Calculations on a neutral magnesium vacancy defect ($\mathrm{Vac_{Mg}}$) in Ca$_2$MgNi$_2$ (space group P4/mbm, No. 127) (30-atom supercell, elemental reference states) with HSE (remark: doubtful: it includes the strain energy of another functional's geometry) yield a defect formation energy of 1.09 eV.
With r²SCAN, we obtain for a neutral aluminum antisite on the tantalum site ($\mathrm{Al_{Ta}}$) in TaCu$_2$Al (space group P4mm, No. 99) (32-atom supercell, elemental reference states) a defect formation energy of 0.10 eV.
Calculations on a neutral silicon vacancy defect ($\mathrm{Vac_{Si}}$) in CaLa$_2$Si$_2$ (space group P4/mbm, No. 127) (30-atom supercell, elemental reference states) with GGA-PBEsol yield a defect formation energy of 2.36 eV.
Calculations on a neutral molybdenum antisite on the tantalum site ($\mathrm{Mo_{Ta}}$) (site 2 of 2) in ZrTa$_2$MoS$_8$ (space group Pmm2, No. 25) (24-atom supercell, elemental reference states) with HSE (remark: doubtful: it includes the strain energy of another functional's geometry) yield a defect formation energy of 0.98 eV.
Calculations on a neutral La vacancy in LaPt2ZnSi (space group P4/nmm) (30-atom cell, from the pure elements) with GGA-PBEsol yield a defect formation energy of 4.08 eV.
Calculations on a neutral Fe vacancy in VFe4Au (space group F-43m) (24-atom cell, from the pure elements) with MACE-MPA-0 (machine-learned potential) yield a defect formation energy of 1.31 eV.
With HSE, we obtain for a neutral oxygen vacancy defect ($\mathrm{Vac_{O}}$) (site 7 of 8) in TiGeO$_4$ (space group Cm, No. 8) (36-atom supercell, elemental reference states) (remark: doubtful: it includes the strain energy of another functional's geometry) a defect formation energy of 3.92 eV.
Calculations on a neutral interstitial oxygen atom ($\mathrm{O_{i}}$) in HfZrSSe$_3$ (space group P3m1, No. 156) (48-atom supercell, elemental reference states) with SevenNet-0+D3(BJ) (machine-learned potential) yield a defect formation energy of -1.55 eV.
With GGA-PBEsol, we obtain for a neutral zinc vacancy defect ($\mathrm{Vac_{Zn}}$) (site 1 of 3) in La$_2$Zn$_4$InGa$_3$ (space group P-4m2, No. 115) (30-atom supercell, elemental reference states) a defect formation energy of 1.47 eV.
With WC, we obtain for a neutral lanthanum vacancy defect ($\mathrm{Vac_{La}}$) (site 2 of 2) in cubic lanthanum oxide (space group Ia-3, No. 206) (La-rich limit, 40-atom supercell) (remark: doubtful: it includes the strain energy of another functional's geometry) a defect formation energy of 13.21 eV.
Calculations on the neutral nitrogen self-interstitial ($\mathrm{N_{i}}$) in In$_2$Ga$_2$AlN$_5$ (space group Cm, No. 8) (30-atom supercell, elemental reference states) with LAK (remark: doubtful: it includes the strain energy of another functional's geometry) yield a defect formation energy of 4.14 eV.
With r²SCAN+D4, we obtain for a neutral nitrogen vacancy defect ($\mathrm{Vac_{N}}$) (site 2 of 3) in Ga$_6$AlN$_3$P$_4$ (space group R3m, No. 160) (56-atom supercell, elemental reference states) (remark: doubtful) a defect formation energy of 2.90 eV.
Calculations on a neutral indium vacancy defect ($\mathrm{Vac_{In}}$) (site 2 of 2) in In$_4$Al$_3$Sb$_7$ (space group Imm2, No. 44) (28-atom supercell, elemental reference states) with OFR2 (remark: doubtful: it includes the strain energy of another functional's geometry) yield a defect formation energy of 2.83 eV.
Calculations on a neutral selenium vacancy defect ($\mathrm{Vac_{Se}}$) (next to 3 Cu and 1 Mn) in Cu$_6$MnWSe$_8$ (space group P-4m2, No. 115) (32-atom supercell, elemental reference states) with MACE-MPA-0 (machine-learned potential) yield a defect formation energy of 1.67 eV.
Calculations on a neutral scandium antisite on the gallium site ($\mathrm{Sc_{Ga}}$) (site 2 of 3) in Sc$_6$InGa$_5$ (space group Immm, No. 71) (24-atom supercell, elemental reference states) with HSE (remark: doubtful: it includes the strain energy of another functional's geometry) yield a defect formation energy of 0.65 eV.
With PET-MAD-S 1.6 (machine-learned potential), we obtain for a neutral carbon vacancy defect ($\mathrm{Vac_{C}}$) in Si$_4$CGe$_3$ (space group P-4m2, No. 115) (64-atom supercell, elemental reference states) a defect formation energy of 0.20 eV.
With GGA-PBEsol, we obtain for a neutral gallium antisite on the germanium site ($\mathrm{Ga_{Ge}}$) in La$_3$FeGa$_3$Ge$_2$ (space group P31m, No. 157) (27-atom supercell, elemental reference states) (remark: doubtful: the cells may be in different spin or electronic states, so their differences needn't come from the stated change) a defect formation energy of 0.58 eV.
Calculations on a neutral aluminum antisite on the phosphorus site ($\mathrm{Al_{P}}$) in GaAlPAs (space group P3m1, No. 156) (36-atom supercell, elemental reference states) with r²SCAN yield a defect formation energy of 4.22 eV.
Calculations on a neutral sulfur vacancy defect ($\mathrm{Vac_{S}}$) (site 1 of 2) in BaHf$_4$S$_8$ (space group R-3m, No. 166) (26-atom supercell, elemental reference states) with r²SCAN+SOC (remark: doubtful: it includes the strain energy of another functional's geometry) yield a defect formation energy of 4.51 eV.
Calculations on a neutral lanthanum vacancy defect ($\mathrm{Vac_{La}}$) in LaAu$_2$Zn$_2$ (space group I4/mmm, No. 139) (25-atom supercell, elemental reference states) with GGA-PBEsol yield a defect formation energy of 3.70 eV.
With vdW-DF3-opt1, we obtain for a neutral germanium vacancy defect ($\mathrm{Vac_{Ge}}$) (next to 5 Ge, 1 Nb and 4 Ti) in Ti$_3$NbGe$_8$ (space group C222, No. 21) (24-atom supercell, elemental reference states) (remark: doubtful: it includes the strain energy of another functional's geometry) a defect formation energy of 1.73 eV.
Calculations on a neutral I-on-Br antisite in Y2O2BrI (space group P4mm) (48-atom cell, from the pure elements) with MS-B86bl (remark: doubtful: it includes the strain energy of another functional's geometry) yield a defect formation energy of 0.74 eV.
Calculations on a neutral aluminum vacancy defect ($\mathrm{Vac_{Al}}$) (site 3 of 3) in GaAlAs$_2$ (space group Pm, No. 6) (48-atom supercell, elemental reference states) with GGA-PBEsol yield a defect formation energy of 3.80 eV.
Calculations on a neutral cadmium vacancy defect ($\mathrm{Vac_{Cd}}$) (site 3 of 3) in MgCd$_3$Zn$_2$O$_6$ (space group Pm, No. 6) (24-atom supercell, elemental reference states) with GGA-PBEsol yield a defect formation energy of 4.96 eV.